Computed values

| formula | symmetry | system | theory | result |
|---|---|---|---|---|
| orthorhombic ordered Sr₀.₅Ba₀.₅ZrO₃ | Pmm2 | - | MACE-MPA-0 (machine-learned potential) | lowest ω_opt(Γ) (< 0 if imaginary) 54.56 cm^-1 |
| trigonal ordered ZnS₀.₅Se₀.₅ | P3m1 | uniaxial [112̄0] strain of +1.5% | PBE+D3(BJ) | computed bandgap energy 1.33 eV |